Calculated properties

[RPBE//r2SCAN+rVV10] hydroxylated α-cristobalite SiO2(101) surface with a single-silanol density of 4.9 OH/nm², etch step (*NH)2(*O)SiF + HF(g) + NH3(g) → (*NH)(*O)SiF2···*NH2 + NH3(g) (HF adding across the Si-N back bond, with NH3 as the proton's relay; NH in place of two of the site's O neighbours), 1.63 nm^2 surface supercell (remark: not checked against measurements): overall reaction energy, separated reactants to separated products = 0.02 eV, energy of the adsorbed products relative to the separated reactants, before desorption = -0.28 eV, energy of the desorbed gaseous product relative to its adsorbed state = 0.30 eV
[DFT-r2SCAN] Ni3Si in Pm-3m, #221, S interstitial migration, highest TS for 3D diffusion, S coordination: 6 Ni, off-lattice host Ni: Bader charge on S = -0.63 e, volume of the S atom's Bader basin = 12.1 Å3
[DD-r2SCAN] 4H-SiC, Be_Si–Mg_Si complex, both defects at cubic (k) sites of the Si sublattice, net magnetic moment 0 μB at q = -2 and 1 μB at q = -3, not the lowest-energy form but a metastable one at q = -3 (remark: the spin is unsure; the pair isn't bound at some charges; from an extrapolated curve; such barriers missed their lab check, and real ones can be far lower): classical activation energy for hole capture at charge -3, from the CC diagram = 1.87 eV
[binary-encounter-Bethe (BEB) theory on Hartree-Fock orbitals with an ωB97M-V threshold] gaseous MoO2(NMe2), name: (dimethylamido)dioxomolybdenum (remark: not checked against measurements): electron-impact total ionization cross section (TICS) at 12 eV = 0.445 Å²
[DFT-r2SCAN] TiSi2 in Cmcm, #63, vanadium interstitial migration, axes a < c < b (remark: not checked against measurements): migration energy along [100] = 2.24 eV, activation energy for migration within the (010) plane = 2.40 eV, upper bound on the 3D migration barrier = 3.46 eV, transition-state solution energy of V, highest saddle, vs. elemental bulk V = 4.89 eV
[ωB97M-V/SMD//B3LYP-D4] aqueous-phase oxidation of In(OH)2(H2O)-SbH2 (a model cluster for InSb) with Br2 at the In-Sb bond, stepwise oxidation mechanism, 3 additional explicit waters, etchant concentration 1 mol/L (remark: this method missed its lab check; includes the metal's uptake of water; the metal may hold too few waters): electronic energy of the first intermediate relative to the separated reactants (with the bond whole and no new group other than water on the metal after the oxidant has split) = -265.4 kJ/mol, electronic energy of the second intermediate relative to the separated reactants (with the bond whole and no new group other than water on the metal after the oxidant has split) = -285.8 kJ/mol, TS3 electronic energy (In-Sb bond breaks, vs. free reactants) = -265.3 kJ/mol, electronic energy of the post-reaction complex with respect to the separated reactants = -374.6 kJ/mol
[r2SCAN ΔSCF on r2SCAN+rVV10 geometries] hydroxylated β-Ga2O3(010), with 5.8 terminal OH and 5.8 bridging OH per nm², surface Ga atom (bonded to 5 O, and to O of the adsorbate; 1.8 Å below the adsorbate-free surface's top heavy atom) beside intact adsorbed HCOOH, coverage 0.73 per nm² (remark: its lab check passed, but had no case like this; partly dissociated, with a bond stretched by over 18%; at best metastable, as a reacted form is lower): XPS chemical shift of Ga 2p3/2 from the substrate component = 0.20 eV, initial-state Ga 2p3/2 chemical shift referenced to the substrate signal = -0.03 eV, relaxation contribution to the Ga 2p3/2 chemical shift with respect to the substrate peak = 0.23 eV
[DFT-r2SCAN] amorphous In-Ga-Zn oxide (In:Ga:Zn = 3:1:1), O atom (bonded to 3 In and 1 Zn; 3.26 Å from the defect) at an O vacancy with one H 2.8 Å away (charge -1; as H on metal; the missing O was bonded to 3 In; the metals nearest to the vacant site are In at 1.6 Å, In at 1.8 Å, In at 2.3 Å, In at 3.2 Å and Ga at 3.6 Å) (remark: not checked against measurements; a learned potential made the glass; it may ionize in a larger cell; metals trap two of the electrons, and in HSE06 such forms are almost never as stable as charge +1; without the cell's charged background, about 0.2 eV higher per unit of positive charge; with the core hole its sign may differ): O 1s XPS binding energy shift (initial-state approximation) referenced to the mean of all O sites in the defect-free film = -0.17 eV, O 1s binding energy shift in the initial-state approximation, relative to the same atom without the defect = 0.16 eV
[LC-ωPBE-D3(BJ)/SMD//B3LYP-D4] low-k organosilicate cluster model Si(CH3)2O(SiH2O) (ring), Si-O bond of Si(CH3)2-O, aqueous cleavage by H3PO4, 3 added explicit waters, c(etchant) = 1 mol/L, along the associative path (remark: this method missed its lab check; the change with temperature is unreliable): log10 of the reaction rate per bond in 1/s from the Eyring equation at 80 °C with 1 M etchant = 3.6, log10 of the reaction rate per bond in 1/s from the Eyring equation at 160 °C with 1 M etchant = 3.5
[ωB97M-V//r2SCAN+rVV10] hydroxylated m-HfO2(-111) with 2.3 terminal and 2.3 bridging OH groups per nm², reaction O-H* + Ni(iPr-amd)2 → O-Ni(iPr-amd)* + HiPr-amd (first ligand exchange; iPr-amd = N,N'-diisopropylacetamidinato), periodic surface cell, 1.31 nm² (remark: not checked against measurements): reaction energy ΔE, separated reactants → separated products = -1.31 eV, E_rxn at the most stable site found (separated products vs. separated reactants) = -1.48 eV, E(adsorbed products) − E(separated reactants), before desorption = -1.93 eV, energy needed to release the adsorbed product into the gas phase = 0.61 eV
[HSE06 ΔSCF] ZrO2 on SiO2/Si(001), O atom (bonded to 2 Si at 1.65 to 1.66 Å with an angle of 142°; 3.0 Å from the defect's centre; 0.1 Å into the Si from the Si/SiO2 interface at the channel's upper face) at interstitial H (charge 0; spin moment 1 μB; 1.3 Å into the amorphous SiO2 from the Si/SiO2 interface at the channel's upper face) in a stack (remark: atoms' shifts narrowly missed their lab check; one small model of the interface; the mean of any spin-split line): XPS binding-energy shift of O 1s from the same atom's defect-free value = -0.03 eV
[rev-vdW-DF2//r2SCAN+rVV10] N/Ge(100), coverage 6.3 N nm⁻², adsorbed on the clean p(2×2) buckled-dimer reconstruction, removal of one surface atom as Ge(g), 1.28 nm^2 surface supercell (remark: not checked against measurements; a rebuilt layer, which a real surface needn't reach; an upper bound): removal energy at the easiest site found, with any ligands taken from the surface = 4.11 eV